Calculated properties

When a Cd atom occupying an Ag lattice site (Cd_Ag) in TiAg₂ (P6/mmm) (1/18 substitution) is calculated with DFT-r2SCAN, the average DOS within approximately ±0.4 eV of the Fermi level is 0.733 states/eV per atom.
When a neutral Al-on-Cu antisite in Cu2ZnAlTe4 (I-42m) (32-atom cell) is calculated with r2SCAN+rVV10+SOC, the average DOS within approximately ±0.4 eV of the Fermi level is 0.296 states/eV per atom.
When an Au atom occupying a Pt lattice site (Au_Pt) (next to 3 Pt and 9 Rh) in Rh₇Pt₅ (C2/m) (doped with 10% gold) is calculated with DFT-HSE06, the average DOS within approximately ±0.4 eV of the Fermi level is 1.076 states/eV per atom.
We ran HISS on Ca substituting for Y in Y2IrNi (Fm-3m) (1 in 16) and found that its average DOS within approximately ±0.4 eV of the Fermi level is 0.386 states/eV per atom.
We ran HISS on a Pd atom occupying a Rh lattice site (Pd_Rh) in EuRhAl₄Si₂ (P4/mmm) (1/4 substitution) and found that its average DOS within approximately ±0.4 eV of the Fermi level is 0.184 states/eV per atom, its degree of spin polarisation around E_F is 4.19 %, its total magnetic moment per cell is 27.83 μB and its maximum local spin moment is 6.945 μB.
When InB3P2As2 (Amm2) is calculated with DFT-PBEsol, the average DOS within approximately ±0.4 eV of the Fermi level is 0.076 states/eV per atom.
We ran WC on a Hg atom occupying an Au lattice site (Hg_Au) in Au₃Cu (Pm3̄m) (doped with 16.7% mercury) and found that its average DOS within approximately ±0.4 eV of the Fermi level is 0.298 states/eV per atom.
We ran DFT-PBEsol on a neutral Sn monovacancy (V_Sn) (site 6 of 7) in ordered Sn₀.₄₃₇₅Ge₀.₃₇₅Si₀.₁₈₇₅ (P3m1) (supercell of 48 atoms) and found that its average DOS within approximately ±0.4 eV of the Fermi level is 0.202 states/eV per atom.
We ran rMS-RPBEl on Ru₃Pt₄NiAl₄ (Cm) and found that its average DOS within approximately ±0.4 eV of the Fermi level is 0.722 states/eV per atom.
We ran BEEF-vdW on a Fe atom occupying a Ni lattice site (Fe_Ni) in PtNiCu₂ (I4/mmm) (1/8 substitution) and found that its average DOS within approximately ±0.4 eV of the Fermi level is 1.146 states/eV per atom, its degree of spin polarisation around E_F is -13.93 %, its total magnetic moment per cell is 4.736 μB and its maximum local spin moment is 3.050 μB.
When a neutral Si vacancy (5-fold site) in CeOsSi3 (I4mm) (25-atom cell) is calculated with DFT-PBEsol, the average DOS within approximately ±0.4 eV of the Fermi level is 1.711 states/eV per atom.
We ran DFT-r2SCAN on TaNb₄CN₄ (I4mm) (remark: doubtful: the average over energy may be far from the value at the Fermi level itself, and can even change the other way) and found that its average DOS within approximately ±0.4 eV of the Fermi level is 0.372 states/eV per atom.